First-principles data

## a-SiO2 on a-InGaZnO4 (model 2), added F atom (bonded to 1 Ga at 1.85 Å; 4.0 Å into the amorphous InGaZnO4 from the interface) at an O vacancy with added F (charge +1; 4.0 Å into the amorphous InGaZnO4 from the interface) in a stack
r2SCAN ΔSCF on HSE06 geometries results
remark: atoms' shifts narrowly missed their lab check; one small model of the interface; includes a wider rearrangement of the stack; atoms move off their sites
core-level F 1s binding energy (from the valence band maximum of amorphous InGaZnO4, calibrated to one measured line): 683.17 eV

## pristine (-111) facet of m-HfO2, F atom (bonded to B, and to Hf of the surface; one of 2 alike) of intact adsorbed BF3, areal coverage of 0.76 per square nanometer
r2SCAN ΔSCF on r2SCAN+rVV10 geometries results
remark: its lab check passed, but had no case like this
core-level F 1s binding energy (from the vacuum level of the adsorbate-free surface, calibrated to one measured line): 691.41 eV

## pristine (-111) facet of m-ZrO2, F atom (bonded to Si; F-Si 1.58 Å) of intact adsorbed SiF4, areal coverage of 0.75 per square nanometer
HSE06 ΔSCF on r2SCAN+rVV10 geometries results
remark: its lab check passed, but had no case like this; at best metastable, as a reacted form is lower
core-level F 1s binding energy (from the vacuum level of the adsorbate-free surface, calibrated to one measured line): 691.37 eV

## 4H-SiC(0001) surface whose top silicon atoms each carry one chemisorbed OH, F atom (in CHF2; bonded to C; one of 2 alike) of reacted CF2 (turned into CHF2 (with H from the slab, on O)), areal coverage of 1.02 per square nanometer
PBEsol ΔSCF on r2SCAN+rVV10 geometries results
remark: an idealized termination; other products may be lower
core-level F 1s binding energy (from the vacuum level of the adsorbate-free surface, calibrated to one measured line): 691.83 eV